compound, symmetry, theory, calculated least direct gap by G0W0 with spin-orbit coupling [eV], calculated excess of the least direct gap over the band gap by G0W0 with spin-orbit coupling [eV]
Al4SnSb2Te, I-4, G0W0@r²SCAN (with r²SCAN's spin-orbit coupling added), 1.51, 0.03
Ag2HgSI2, Cmc2_1, G0W0@r²SCAN (with r²SCAN's spin-orbit coupling added), 2.52, 0.00
BiSbO2S, P2_1/m, G0W0@r²SCAN (with r²SCAN's spin-orbit coupling added), 2.09, 0.11
Cd2SiTe4, I-4, G0W0@r²SCAN (with r²SCAN's spin-orbit coupling added), 1.85, 0.00
Sc3GaAs4, P-43m, G0W0@r²SCAN (with r²SCAN's spin-orbit coupling added), 1.72, 0.14
KYNb6Cl18, R3, G0W0@r²SCAN (with r²SCAN's spin-orbit coupling added), 2.20, 0.00
CdZnAlAsSe2, P2, G0W0@r²SCAN (with r²SCAN's spin-orbit coupling added), 2.02, 0.00
ordered Hg0.25Cd0.75Te, P-43m, G0W0@r²SCAN (with r²SCAN's spin-orbit coupling added), 0.96, 0.00
Ba2PbTiO6, Pc, G0W0@r²SCAN (with r²SCAN's spin-orbit coupling added), 2.38, 0.02
GeAs2O7, P-1, G0W0@r²SCAN (with r²SCAN's spin-orbit coupling added), 5.95, 0.00
carborundum, Pnma, G0W0@r²SCAN, 3.68, 0.01
Al4C2SeS, I-4, G0W0@r²SCAN (with r²SCAN's spin-orbit coupling added), 2.69, 0.00
BeSiN2, Pmc21, G0W0@r²SCAN, 7.85, 0.60
Ba4Ta2Se9, C2/c, G0W0@r²SCAN (with r²SCAN's spin-orbit coupling added), 2.04, 0.05
CsIn2AsSe2, P-4m2, G0W0@r²SCAN (with r²SCAN's spin-orbit coupling added), 1.69, 0.00
NaBC, P-6m2, G0W0@r²SCAN, 1.98, 0.83